Simulation summary

When a neutral cesium vacancy defect (Vac_Cs) in cubic CsTe2O6 in Fd-3m, cubic (36-atom host supercell) is calculated with HSE, the electronic DOS in a window of about ±0.4 eV centered on the Fermi energy is 0.064 states/eV per atom. We ran GGA-PBEsol on orthorhombic Al2CaSe2Te2 in Cccm, orthorhombic and found that its max. Γ phonon freq. (computed cell) is 396.4 1/cm and its mh* (harmonic average over directions) is 0.489 m₀. When the neutral titanium self-interstitial (Ti_i) in triclinic Ti2Hf2N3 in P-1, triclinic (35-atom host supercell) is calculated with MS-PBEl, the electronic DOS in a window of about ±0.4 eV centered on the Fermi energy is 0.415 states/eV per atom. We ran HSE on gold incorporated on the palladium sublattice (Au_Pd) in cubic PdSc in Pm-3m, cubic (1-in-16 replacement) (remark: doubtful: it includes the strain energy of another functional's geometry) and found that its substitutional energy is 0.43 eV. When the (10-10) facet of hexagonal GaCuLa in P-62m, hexagonal (film thickness 6.1 Å) is calculated with HSE, the theoretical bandgap is 0.00 eV. When orthorhombic RuV12Ge3 in Pmmm, orthorhombic is calculated with vdW-DF-C09, the electronic DOS in a window of about ±0.4 eV centered on the Fermi energy is 1.008 states/eV per atom. When triclinic ordered Y2Si0.75Ge1.25O7 in P1, triclinic is calculated with SevenNet-0+D3(BJ) (machine-learned potential), the aggregate shear-wave velocity VS is 3.429 km/s and the θD^el is 487.8 K. When Zr4Zn2In5 in P2/m is calculated with r2SCAN+SOC, the formation enthalpy is -0.40 eV/atom. When the (100) facet of tetragonal PtCaGeSi2 in I4mm, tetragonal (film thickness 10.7 Å) is calculated with r²SCAN, the surface energy γ is 0.91 J m⁻². We ran SCAN+rVV10 on phosphorus incorporated on the selenium sublattice (P_Se) in tetragonal Al2GeSe in I-42d, tetragonal (1-in-10 replacement) (remark: doubtful: it includes the strain energy of another functional's geometry) and found that its substitutional energy is 1.08 eV. We ran revTPSS on monoclinic Ag3CsSe2 in C2/m, monoclinic (remark: doubtful: it includes the strain energy of another functional's geometry) and found that its formation enthalpy is -0.40 eV/atom. We ran r²SCAN on the (100) facet of tetragonal Ga2AuIrLa in P4/nmm, tetragonal (film thickness 6.4 Å) and found that its electronic DOS in a window of about ±0.2 eV centered on the Fermi energy is 0.543 states/eV per atom. When zinc incorporated on the tin sublattice (Zn_Sn) in cubic SnTi3 in Pm-3m, cubic (Zn doping level: 25%) is calculated with r²SCAN, the electronic DOS in a window of about ±0.4 eV centered on the Fermi energy is 1.271 states/eV per atom. When the (100) facet of tetragonal ordered CdS0.8Te0.2 in I-4m2, tetragonal (film thickness 8.5 Å) is calculated with HSE, the theoretical bandgap is 1.80 eV. Measurements on CdS0.8Te0.2 (alloy) find an optical gap of 2.0 eV (film, direct allowed transition, Tauc plot). When the (110) facet of tetragonal RuNb2Ta2 in I4/mmm, tetragonal (film thickness 6.8 Å) is calculated with vdW-DF3-opt1, the electronic DOS in a window of about ±0.2 eV centered on the Fermi energy is 0.942 states/eV per atom. When the (11-20) facet of trigonal ordered In0.5Al0.5P0.5Sb0.5 in P3m1, trigonal (film thickness 8.5 Å) is calculated with r²SCAN, the theoretical lowest direct bandgap is 1.615 eV. We ran MS-PBEl on indium incorporated on the cadmium sublattice (In_Cd) (site 2 of 5) in trigonal ordered Cd0.625Zn0.375S in P3m1, trigonal (1-in-15 replacement) (remark: doubtful: it includes the strain energy of another functional's geometry) and found that its substitutional energy is 1.07 eV. When a sheet of CaThBr6 in Pmma (1 layer) is calculated with HSEsol+SOC (remark: doubtful: a label or description may not fit the structure that was computed), the theoretical lowest direct bandgap is 3.128 eV. We ran r²SCAN on the (10-10) facet of rhombohedral PbZnF6 in R-3, rhombohedral (film thickness 4.6 Å) (remark: doubtful: it includes the strain energy of another functional's geometry) and found that its surface energy γ is 0.60 J m⁻². We ran PET-OMat-S (machine-learned potential) on monoclinic Pb2Al16Ga9P18As9 in Cm, monoclinic (pair in the far arrangement) (remark: doubtful: the cell, or its vacuum, may be too small for this result) and found that its energy of the pair relative to the two isolated defects is 0.147 eV. When a neutral carbon vacancy defect (Vac_C) in hexagonal MnYC2 in P63/mmc, hexagonal (32-atom host supercell) is calculated with r²SCAN, the electronic DOS in a window of about ±0.4 eV centered on the Fermi energy is 0.332 states/eV per atom, the spin polarisation in the vicinity of the Fermi level is 1.66 % and the largest single-site spin moment (m_max) is 3.089 Bohr magnetons. When triclinic Ti2V2O7 in P-1, triclinic is calculated with GGA-PBEsol, the V/N is 11.7 Å^3/atom. When a neutral Mg-on-P antisite (site 1 of 3) in Mg5P8 in C2/m (26-atom cell, P-rich) is calculated with GGA-PBEsol, the formation enthalpy is 3.69 eV. When the (100) facet of tetragonal In2AgNaTe4 in I-42m, tetragonal (film thickness 6.4 Å) is calculated with r2SCAN+rVV10, the electron affinity (EA) is 4.00 eV.